TiTa2C3 (Immm, No. 71), dilute P impurity by r2SCAN meta-GGA -> phosphorus heat of solution 0.99 eV, heat of solution of phosphorus at its solubility limit 2.44 eV, P-induced volume change per dopant atom 9.9 Å3
Bi2(SeO3)2(SeO4) (C2/c) by derived from HSE06, and from the study of self-trapping (r²SCAN, with the carrier's self-interaction removed), with any spin-orbit correction -> calculated band gap (including any spin-orbit correction) minus the self-trapped electron level depth 0.62 eV
La3AlC3 (Pnma, No. 62), (100) surface by r²SCAN+D4 -> surface formation energy 0.64 J/m2
Co15Sn(CO3)16 (R-3, No. 148), gap: HSE06, wavelength: 589, thickness: 500 by r²SCAN+U -> calculated Kane energy at the minimum direct band gap 0.04 eV
V4AlGeC2 (P-6m2) by DFT (PBEsol) -> formation energy from the elements -0.57 eV atom⁻¹
A15 Nb3Os (Pm-3n, No. 223), (310) surface by r2SCAN meta-GGA -> surface formation energy 2.90 J/m2
fcc Ca, (111) surface by r2SCAN meta-GGA (remark: on (111)) -> ΔE‡_diss from NH3(g) (r²SCAN) 0.25 eV, dissociation barrier of adsorbed NH3 (r2SCAN) 0.97 eV, r2SCAN saddle-point energy for NH3 dissociation 0.248 eV, NH3 dissociated-state energy with the fragments next to each other (r2SCAN meta-GGA) -2.33 eV
LuYO3 (P63/mmc), neutral O vacancy, O-rich by r2SCAN meta-GGA -> formation enthalpy 6.49 eV
Pb2SeI2 (R-3m, No. 166) by r²SCAN+rVV10 -> ρ_calc 6.80 g/cm3, energy relative to the most stable decomposition products 8 meV per atom, cohesive energy Ec 3.06 eV atom⁻¹
MgRhSi (Pnma) by r2SCAN meta-GGA -> ρ_calc 5.62 g/cm3, energy relative to the most stable decomposition products -67 meV per atom, cohesive energy Ec 4.69 eV atom⁻¹, electronic DOS g(EF) 0.37 per eV per atom
Sc2NbB6 (P6/mmm, No. 191) by r2SCAN meta-GGA -> magnetic moment per atom 0.00 μB per atom
CsSnS3 (P-1, No. 2) by r2SCAN meta-GGA -> formation energy from the elements -0.86 eV atom⁻¹
α-PtO2 (P-3m1), N on O's site by the study of a defect (r²SCAN+rVV10, against HSE06's band edges) -> formation energy of the defect with the Fermi level at mid-gap, under growth conditions that favour it 3.04 eV
Sr4Ta2O9 (P-3c1, No. 165) by r2SCAN meta-GGA -> hole polaron level above the VBM 2.30 eV, STH binding energy 0.907 eV
FeIr4 (I4/m, No. 87), dilute Re impurity by r2SCAN meta-GGA -> rhenium heat of solution -0.43 eV, heat of solution of rhenium at its solubility limit 0.33 eV, Re-induced volume change per dopant atom 2.3 Å3
NaInTe2 (I4/mcm, No. 140) by HSE06 hybrid DFT -> magnetic moment per atom 0.00 μB per atom
TaIrTe4 (Pmn21, No. 31) by r²SCAN+rVV10 -> V/N 26.7 A^3/atom
LaMgAl4 (P6/mmm, No. 191), (20-23) surface by r2SCAN meta-GGA -> surface formation energy 1.06 J/m2
LaBi3Te6 (P21/m, No. 11) by r2SCAN meta-GGA -> bulk elastic modulus 27 GPa
KCuPdSe5 (P21/m, No. 11) by HSE06 hybrid DFT -> calculated electronic band gap 1.79 eV
CaHgO2 (R-3m, No. 166), (01-12) surface by r²SCAN+rVV10 -> electron affinity at the semilocal level 2.74 eV, semilocal ionisation potential IP = E_vac − EV 5.64 eV
BaAgInSn2 (I-4m2), (103) surface by r2SCAN meta-GGA (remark: on the In side of (103), C next to Ba, H to Ba and Sn) -> ΔE‡_diss from CH4(g) (r²SCAN) 2.039 eV, dissociation barrier of adsorbed CH4 (r2SCAN) 2.19 eV, r2SCAN saddle-point energy for CH4 dissociation 2.04 eV
BiCoO(AsO4) (P-1, No. 2) by r²SCANh -> calculated min. direct gap 3.54 eV, ρ_calc 6.63 g/cm3, energy relative to the most stable decomposition products -15 meV per atom
Pr2Rh5Sn4 (Fmmm, No. 69) by r2SCAN meta-GGA -> formation energy from the elements -0.64 eV atom⁻¹
K2Al2Sb2O7 (P-3m1) by HSE06 hybrid DFT -> calculated electronic band gap 4.52 eV
MoRu2 (C2/m) by r2SCAN meta-GGA -> formation energy from the elements 0.01 eV atom⁻¹
HfSiS (P4/nmm) by r2SCAN meta-GGA -> highest zone-centre vibrational wavenumber excluding the longitudinal-optical (LO) shift 356 cm^-1
Cu2HgGeTeS3 (Cm) by HSE06+D3 -> V/N 21.1 A^3/atom
Tc4FeGe3 (P-31m, No. 162) by r2SCAN meta-GGA -> formation energy from the elements -0.04 eV atom⁻¹
Ca6TiO8 (Fm-3m, No. 225) by r2SCAN meta-GGA -> V/N 13.9 A^3/atom
MnVO4 (Cmcm, No. 63) by r²SCAN+U -> ρ_calc 3.92 g/cm3, energy relative to the most stable decomposition products 19 meV per atom
MnTe8S6O29(SO3) (P1, No. 1) by r2SCAN meta-GGA -> formation energy from the elements -1.09 eV atom⁻¹